Calculated properties

r2SCAN+U run on BiMn2O8Pt [Cmmm, no. 65] finished: unscreened Drude plasma energy = 2.03 eV, smallest eigenvalue of the unscreened plasma frequency tensor = 1.53 eV, lowest bulk plasmon energy = 0.84 eV, extent of the optically clear region above the plasmon energy = 0.00 eV, solar absorptance αs (opaque) = 72 %, luminous transmittance of a 10 nm thick film = 64 %